When the reaction C5HF6O2* + H2 → Hhfac + H* at a full inhibitor layer of hexafluoroacetylacetone (enol) (bound by Hhfac → C5HO2F6* + ½ H2; 2.7 per nm²) on clean Cu(111) (1.48 nm² cell) is calculated with optB88-vdW//r2SCAN+rVV10 (remark: r2SCAN+rVV10 missed its lab check on layers' densities and losses; a lower path may exist), the transition-state level, with the zero of energy at the separated reactants is 0.62 eV and the greatest barrier out of a local minimum on the reaction path is 0.44 eV.
We ran optB88-vdW//r2SCAN+rVV10 on the reaction MoOCl4 → MoOCl3* + Cl* at a full inhibitor layer of acetic acid (bound by AcOH → C2H3O2* + ½ H2; 7.4 per nm²), less one molecule per cell, on bare W(110) (1.48 nm² cell) (remark: not checked against measurements; the inhibitors move aside, over an unknown barrier; the top may be a constrained point on the way into the layer) and found that its transition-state level, with the zero of energy at the separated reactants is -0.72 eV.
When the reaction [C2H3O2]* + Ru(EtCp)(NC4H4) → EtCp* + [C2H3O2]Ru(NC4H4) (Ru(EtCp)(NC4H4) = (ethylcyclopentadienyl)(pyrrolyl)ruthenium) at a full inhibitor layer of acetic acid (bound by AcOH + OH* → C2H3O2* + H2O; 0.7 per nm²) on methylated amorphous SiO2 (a model of SiOCH), with 2.8 Si-CH3 and 1.4 OH per nm² (1.45 nm² cell) is calculated with ωB97M-V//r2SCAN+rVV10 (remark: not checked against measurements; a higher saddle may lie on the way; from a constrained structure, not a true saddle; one patch of a glass that a learned potential made; the constraint may raise the top; the slab may have a lower form), the transition-state level, with the zero of energy at the separated reactants is 3.21 eV and the barrier height measured from the adsorbed state is 3.94 eV.
We ran r2SCAN+rVV10 on the reaction Ru(EtCp)2 → Ru(EtCp)* + EtCp* (Ru(EtCp)2 = bis(ethylcyclopentadienyl)ruthenium) at a full inhibitor layer of 3-hexyne (bound by hexyne → C6H9* + ½ H2; 3.3 per nm²), less one molecule per cell, on bare Mo(110) (1.54 nm² cell) (remark: not checked against measurements; from a constrained structure, not a true saddle; the inhibitors move aside, over an unknown barrier) and found that its transition-state level, with the zero of energy at the separated reactants is 0.95 eV, its barrier height measured from the adsorbed state is 1.67 eV and its shift of the transition-state energy by the inhibitor, inhibited less uninhibited surface, each at its best site is 3.43 eV.